{"compound": "Cu3Cd2Al3Te6Se2", "space_group": "P2", "method": "DFT-r2SCAN", "shear modulus of elasticity [GPa]": 23, "modulus of elasticity [GPa]": 60}
{"compound": "Ca3Sc4O9", "space_group": "Amm2", "method": "a search for hops corrected in HSE06 (with a learned potential, which alone relaxed some or all structures)", "HSE06 migration barrier of interstitial Cu along the lowest-energy path [eV]": 1.87}
{"compound": "MgRhIr2O8", "space_group": "Immm, no. 71", "method": "DFT-r2SCAN", "formation energy per atom [eV/atom]": -1.3}
{"compound": "TaWC2", "space_group": "R-3m", "method": "DFT-r2SCAN", "net magnetization [μB/atom]": 0.0}